DFT-PBEsol predicts that the band of the Si-O stretch of OH bonded to Si (mixed with the symmetric N-C stretch of CH3 bonded to N; the higher in wavenumber of 2 such; one mode per cell) at the reacting site before the step O-Mo(NMe2)3* → O-MoH(NMe2)2* + MeN=CH2 (earlier: Mo(NMe2)4 binds at O-H and loses NMe2 as HNMe2) on SiO$_2$(101) (α-cristobalite, 4.9 single silanols/nm²) (cell area 1.6 nm²) (remark: not checked against measurements; rough, from few k-points) has an integrated IR absorption intensity per cell, summed over both in-plane polarisations of 31 km/mol.